First-principles data

AcSi7P10 (P1) by r2SCAN -> D(EF) 0.22 per eV per atom
BaRhZn3 (C2/m) by r2SCAN -> D(EF) 0.51 per eV per atom
HfNb2Pd5Pt4 (I4/mmm) by r2SCAN -> D(EF) 0.40 per eV per atom
Pd2RhTe2 (Ibam) by r2SCAN -> D(EF) 0.33 per eV per atom
Ni4CuAl5 (P4/mmm) by r2SCAN -> D(EF) 0.34 per eV per atom
Sc12C5N (C2/m) by r2SCAN -> D(EF) 0.41 per eV per atom
Zr6MoAu (I4/mmm) by r2SCAN -> D(EF) 0.95 per eV per atom
MoRh2Pd (Pmmn) by r2SCAN -> D(EF) 0.72 per eV per atom
TiMnSb (Pnma) by r2SCAN -> D(EF) 0.29 per eV per atom
Ni3RhTe8 (C2/m) by r2SCAN+rVV10 -> D(EF) 0.42 per eV per atom
BaAgAuIn (R3m) by r2SCAN -> D(EF) 0.52 per eV per atom
TiMnGe (Pnma) by r2SCAN -> D(EF) 0.22 per eV per atom